compound; symmetry; theory; remark; result
Ca2ZnH3O3F3; Cm, #8; GGA-PBEsol; doubtful: the cell and its end members may not have kept one structure; mixing enthalpy with respect to R3m CaHOF and R3m ZnHOF 4.489 meV per atom
BaBeSbH; P3m1; GGA-PBEsol; -; formation enthalpy -0.66 eV/atom